DFT results

HSE06 ΔSCF on r2SCAN geometries gives a Ga atom (with a share of the trapped electrons; neighbours O at 1.87, 1.89 and 1.96 Å; nearest metal Ga at 2.49 Å; 1.41 Å from the defect) at an O vacancy (charge 0; the missing O was bonded to 2 Ga; nearest metals Ga at 1.4 Å, Ga at 1.6 Å, Ga at 2.7 Å, Ga at 3.6 Å and Ga at 3.6 Å) in a-Ga2O3 (remark: not checked against measurements; a learned potential made the glass) a Ga 2p XPS binding energy shift vs. the mean over Ga atoms in the defect-free film of -0.12 eV.
HSE06 ΔSCF gives a Ga atom (bonded to 3 N at 1.92 to 1.95 Å and 1 O at 1.97 Å; 4.0 Å from the defect's centre; 0.9 Å into the GaN from the interface at the Ga face (0001) of GaN) at an O vacancy (charge +2; 2.5 Å into the amorphous HfO2 from the interface at the Ga face (0001) of GaN) in a stack of HfO2/GaN(0001) (remark: atoms' shifts narrowly missed their lab check; one small model of the interface) a Ga 2p CLS vs. the mean BE in the defect-free GaN interior of 0.73 eV.
r2SCAN ΔSCF predicts that the Ca_Ga–Ga_i center in hexagonal gallium nitride (charge +2, atom: Ga with 4 N at 1.85 to 2.10 Å, 1 Ca at 2.51 Å and 3 Ga at 2.57 to 2.67 Å, part of the defect) (remark: such values missed their lab check, which had only other elements) has a binding-energy shift of the Ga 2p photoemission peak from its position in the defect-free material of 1.71 eV, an initial-state term of ΔE_B(Ga 2p) (defective minus perfect crystal) of 1.88 eV and a screening contribution to the Ga 2p binding-energy shift with respect to the pristine crystal of -0.17 eV.
HSE06 ΔSCF on r2SCAN geometries predicts that a Ga atom (with a share of the trapped electrons; neighbours O at 1.87, 1.94 and 1.95 Å; nearest metal Zn at 2.33 Å; 5.92 Å from the defect) at interstitial H (charge -1; as a hydroxyl; nearest metals Zn at 2.3 Å, Ga at 2.4 Å, Zn at 2.9 Å, Ga at 2.9 Å and Ga at 3.1 Å) in amorphous ternary oxide containing gallium and zinc in a mole ratio of 2 to 1 (remark: not checked against measurements; a learned potential made the glass; metals trap two of the electrons; includes a lasting rearrangement of the glass; without the cell's charged background, about 0.2 eV higher per unit of positive charge) has a Ga 2p XPS binding energy shift vs. the mean over Ga atoms in the defect-free film of -1.06 eV.
r2SCAN ΔSCF gives a metal with a share of the trapped electrons at an O vacancy (charge 0) in amorphous In-Ga-Zn-O (In:Ga:Zn = 2:1:1) (remark: not checked against measurements; a learned potential made the glass; some sites may ionize in a larger cell) a Ga 2p ⟨ΔE_b⟩ over 21 Ga sites (zero at the mean Ga binding energy of the film without defects) of -0.28 eV, a minimum Ga 2p core-level binding-energy shift over 21 Ga sites (relative to the Ga mean in the defect-free film) of -0.77 eV, a highest gallium 2p binding-energy shift among the 21 sites occupied by gallium, with that element's mean in the defect-free film taken as zero of 0.10 eV, a 1-standard-deviation spread of the Ga 2p XPS chemical shift over the 21 sites at which that atom is gallium of 0.24 eV, a mean shift in Ga 2p core-electron binding energy (ΔCEBE) across the 18 sites whose first coordination shell is 3 O, measured from the Ga average in the defect-free film of -0.32 eV and a mean shift in Ga 2p core-electron binding energy (ΔCEBE) across the 3 sites whose first coordination shell is 4 O, measured from the Ga average in the defect-free film of -0.09 eV.
HSE06 ΔSCF on r2SCAN geometries gives a Ga atom (neighbours O at 1.82, 1.82, 1.89 and 1.93 Å; nearest metal Ga at 2.99 Å; 2.37 Å from the defect) at interstitial H (charge +1; as a hydroxyl; nearest metals Ga at 2.3 Å, Ga at 2.4 Å, Ga at 2.7 Å, Ga at 3.0 Å and Ga at 3.0 Å) in amorphous In-Ga-Zn-O (In:Ga:Zn = 1:4:1) (remark: not checked against measurements; a learned potential made the glass; without the cell's charged background, about 0.2 eV higher per unit of positive charge) a Ga 2p XPS binding energy shift vs. the mean over Ga atoms in the defect-free film of 0.40 eV.
LAK ΔSCF on r2SCAN geometries predicts that a Ga atom (with a share of the trapped electrons; neighbours O at 1.83, 1.85 and 1.99 Å; nearest metal Ga at 2.42 Å; 1.27 Å from the defect) at an O vacancy (charge 0; the missing O was bonded to 2 Ga and 1 Zn; nearest metals Ga at 1.3 Å, Ga at 1.5 Å, Zn at 2.6 Å, Zn at 3.1 Å and Zn at 3.1 Å) in amorphous ternary oxide containing gallium and zinc in a mole ratio of 1 to 5 (remark: not checked against measurements; a learned potential made the glass) has a Ga 2p XPS binding energy shift vs. the mean over Ga atoms in the defect-free film of -0.53 eV.
r2SCAN ΔSCF gives a Ga atom (neighbours O at 1.83, 1.94 and 1.95 Å; H at 1.55 Å; nearest metal Ga at 3.09 Å; 1.55 Å from the defect) at interstitial H (charge -1; as H on metal; nearest metals Ga at 1.6 Å, Ga at 1.9 Å, Zn at 3.1 Å, In at 3.1 Å and Ga at 3.4 Å) in amorphous In-Ga-Zn-O (In:Ga:Zn = 2:1:2) (remark: not checked against measurements; a learned potential made the glass; usually not the lowest form at this charge; includes a lasting rearrangement of the glass; without the cell's charged background, about 0.2 eV higher per unit of positive charge) a Ga 2p XPS binding energy shift vs. the mean over Ga atoms in the defect-free film of 0.10 eV.
LAK ΔSCF on r2SCAN geometries predicts that a Ga atom (neighbours O at 1.87, 1.87 and 1.87 Å; H at 1.53 Å; nearest metal Zn at 3.02 Å; 1.53 Å from the defect) at an O vacancy with one H 4.6 Å away (charge +1; as H on metal; the missing O was bonded to 1 In and 3 Zn; the metals nearest to the vacant site are Zn at 1.9 Å, Zn at 2.3 Å, In at 2.6 Å, Zn at 2.9 Å and Ga at 3.2 Å) in amorphous InGaZnO4 (cooled at 270 K/ps) (remark: not checked against measurements; a learned potential made the glass; includes a lasting rearrangement of the glass; without the cell's charged background, about 0.2 eV higher per unit of positive charge) has a Ga 2p XPS binding energy shift vs. the mean over Ga atoms in the defect-free film of -0.79 eV.
PBEsol ΔSCF on HSE06 geometries predicts that a Ga atom (bonded to 6 O at 1.89 to 2.29 Å; 3.3 Å from the defect's centre; 0.2 Å into the amorphous InGaZn4O7 from the interface) at an O vacancy with added NH (charge +6; 1.6 Å into the amorphous InGaZn4O7 from the interface) in a stack of amorphous HfO2 on amorphous InGaZn4O7 (remark: atoms' shifts narrowly missed their lab check; one small model of the interface; includes a wider rearrangement of the stack; an unsure alignment; atoms move off their sites; the passivant doesn't stay bonded at the defect) has a XPS binding-energy shift of Ga 2p from the same atom's defect-free value of 0.39 eV, an initial-state contribution to the Ga 2p core-level shift relative to the same atom without the defect of 0.42 eV and a screening part of the defect-induced Ga 2p core-level shift (same atom, with vs. without the defect) of -0.03 eV.
PBEsol ΔSCF on r2SCAN geometries predicts that V_Sb in zinc-blende gallium antimonide (F-43m, #216) (charge -1, atom: Ga with 4 Sb at 2.64 to 2.67 Å, 5.2 Å from the defect) (remark: such values missed their lab check, which had only other elements; metastable, as the same atoms form a lower defect; one k-point can split like atoms by about 0.3 eV) has a binding-energy shift of the Ga 2p photoemission peak from its position in the defect-free material of -0.28 eV.
r2SCAN ΔSCF predicts that the Ga_Si–K_i center in α-quartz silica (P3_221, #154) (charge 0, atom: Ga with 4 O at 1.77 to 1.85 Å, part of the defect) (remark: such values missed their lab check, which had only other elements) has a ΔE_B(Ga 2p) relative to Ga_Si (q = -1) of 1.25 eV, a Ga 2p initial-state CLS vs. Ga_Si (q = -1) of 1.27 eV and a final-state component of the Ga 2p CLS (vs. Ga_Si with q = -1) of -0.02 eV.